DFT results

crystal, functional, remark, one-step enthalpic barrier at 298 K [kJ/mol]
the gas-phase reaction GeH3Cl → GeH2 + HCl, r²SCAN-D4//PBE0-D3(BJ), not checked against measurements; the saddle lies below the separated products, 207.5